First-principles data

| Compound | Space group | Case | Theory | Remark | Result |
|---|---|---|---|---|---|
| monoclinic ZrO$_{2}$ | P2$_{1}$/c | Os replacing Zr, charge 0, spin 1, about C1 symmetry, nucleus: Zr with 7 O at 2.06 to 2.33 Å, 3.36 Å from the atom with the most spin | PBEsol on HSE06 geometries | - | ∫(ρ↑ − ρ↓) dV over the atom's Voronoi cell 0.003 electrons |
| a-HfO$_{2}$/a-Al$_{2}$O$_{3}$ interface with a nearby oxygen vacancy | - | within a-HfO$_{2}$, 4.1 Å beyond interface 1, first shell of 3 Hf | HSE06 | one site in one model; shallow levels aren't counted; a lower structure may be missing | q(E$_{F}$ = E$_{VBM}$), a-HfO$_{2}$ 2 e; equilibrium charge state at E$_{F}$ = E$_{C}$ in a-HfO$_{2}$ -2 e |